Simulation summary

Within TM, Cd1 Se4 Sn3 (P4/mmm) (remark: doubtful: it includes the strain energy of another functional's geometry) is found to have a formation enthalpy of -0.45 eV per atom.
Within r2SCAN, O6 Pb1 Sn2 Sr1 (Imm2) is found to have a formation enthalpy of -2.06 eV per atom.
Within r2SCAN, Ag1 Cu3 (I4/mmm) (lattice fixed to that of Cu<sub>3</sub>In) is found to have an electron-phonon resistivity at 300 K of 2.8 μΩ-cm.
Bi1 Cu1 O4 (Cmmm) (biaxially strained by -1% in the (001) plane) was studied in PBEsol, where its volume per atom equals 11.6 Å³ per atom.